First-principles data

## interstitial F at the Σ3 (111)[1-10] symmetric tilt grain boundary in CsCl-type RuAl, boundary loaded with 1.62 solute atoms per nm²
DFT-r2SCAN results
remark: not checked against measurements
segregation energy from the same sort of site in bulk RuAl (negative if bound) (most stable site): -2.42 eV